Computed values

Crystal & Symmetry & System & Theory & Result & observed \\
\hline
trigonal Bi3 Se1 Te2 & P3m1, trigonal & - & PBE+D3(BJ) & lattice constant a 4.355 Å; cell parameter along the c axis 23.42 Å; mass density 8.297 g cm⁻³; mean nearest-neighbor separation 3.049 Å; min. Bi–1NN distance 2.907 Å; distance from bismuth to the furthest atom in its first coordination sphere 3.261 Å & - \\
orthorhombic Br4 Co1 Cr1 & Cmmm, orthorhombic & - & GGA-PBEsol & lattice constant a 8.325 Å; b lattice parameter 8.568 Å; cell parameter along the c axis 3.785 Å; mass density 5.296 g cm⁻³; mean nearest-neighbor separation 2.521 Å; min. Co–1NN distance 2.501 Å & - \\
PtPd2NiSi4 & Pm & +1% biaxial strain in the (001) plane & LDA & lattice constant a 5.477 Å; b lattice parameter 3.497 Å; cell parameter along the c axis 5.775 Å; mass density 8.692 g cm⁻³; mean nearest-neighbor separation 2.356 Å; min. Pd–1NN distance 2.396 Å & - \\
cubic Co1 Fe1 & Pm-3m, cubic & - & GGA-PBEsol & lattice constant a 2.798 Å; mass density 8.704 g cm⁻³; mean nearest-neighbor separation 2.423 Å & a = 2.85 Å (B2, 298 K), density = 8.2 g/cm³ (wairauite) \\